Computed values

Crystal, Space group, Case, Method, "Plasma energy in r2SCAN, with any correction for spin-orbit coupling [eV]"
cubic Re₂Sc, Fd3̄m, -, "the bands' velocities (r²SCAN, with PBEsol's spin-orbit correction)", 5.20
cubic Sc₄GeTe₃, Pm3̄m, spin-orbit: if heavy, "the bands' velocities (r²SCAN, with PBEsol's spin-orbit correction)", 3.97